Zn_Al in ordered Ga₀.₇₅Al₀.₂₅P₀.₇₅Sb₀.₂₅ (#38) (1 in 4) was studied in PBEsol, where its substitution energy E_sub equals 0.54 eV.

Within mBEEF, Hf_La (16-fold site) in La₃Ir₇Pt₂ (#12) (1 in 9) (remark: doubtful: it includes the strain energy of another functional's geometry) is found to have a substitution energy E_sub of 0.03 eV.

Co_P in wurtzite-derived Zn₂PN₃ (1 in 6) was studied in PBEsol, where its substitution energy E_sub equals 4.70 eV.

Within HSE06, Cr_Al in Al₆Ge₅ (#167) (1 in 24) (remark: doubtful: it includes the strain energy of another functional's geometry) is found to have a substitution energy E_sub of 1.04 eV.

Cd_Hg (next to 4 Te) in ordered HgSe₀.₅Te₀.₅ (#160) (1 in 16) was studied in r2SCAN, where its substitution energy E_sub equals -0.71 eV.

Sb substituting for Si in A15 Mo3Si (Pm-3n) (1 in 8) was studied in PET-MAD-S 1.6 (machine-learned potential), where its substitution energy E_sub equals 1.61 eV.

Hf_Ta (site 2 of 2) in calciotantite (CaTa₄O₁₁) (1 in 8) was studied in PBEsol, where its substitution energy E_sub equals 1.09 eV.

Within r2SCAN, In_Zn (site 1 of 3) in ordered Hg₀.₄Zn₀.₆Se₀.₆Te₀.₄ (#8) (1 in 9) is found to have a substitution energy E_sub of 1.01 eV.

Within optB88-vdW, Mg_In in InSnSb (#156) (1 in 9) (remark: doubtful: it includes the strain energy of another functional's geometry) is found to have a substitution energy E_sub of -0.25 eV.

Within HSE06, As_S in ordered Hg₀.₅Cd₀.₅S₀.₅Te₀.₅ (#160) (1 in 7) (remark: doubtful: it includes the strain energy of another functional's geometry) is found to have a substitution energy E_sub of 1.25 eV.

Within r2SCAN, Sn_Zn in wurtzite zinc selenide (1 in 18) is found to have a substitution energy E_sub of 2.21 eV.

Sb_Se in lithium indium selenide (#141) (1 in 16) was studied in optPBE-vdW (remark: doubtful: it includes the strain energy of another functional's geometry), where its substitution energy E_sub equals 1.97 eV.

Within HSE06, Ga_Si (site 4 of 7) in ordered Sn₀.₁Ge₀.₂Si₀.₇ (#44) (1 in 35) (remark: doubtful: it includes the strain energy of another functional's geometry) is found to have a substitution energy E_sub of 0.53 eV.

Within HSE06+D3(BJ), Al_Ga in ordered In₀.₅Ga₀.₅S₀.₅Se₀.₅ (#12) (1 in 6) (remark: doubtful: it includes the strain energy of another functional's geometry) is found to have a substitution energy E_sub of -0.50 eV.

Within PBEsol, La_Ba in BaGa₃Al₄ (#123) (1 in 4) is found to have a substitution energy E_sub of -0.16 eV.

Within PET-OMat-S (machine-learned potential), Ga_Al (site 1 of 5) in MgLa₂Al₇ (#115) (1 in 28) is found to have a substitution energy E_sub of -0.11 eV.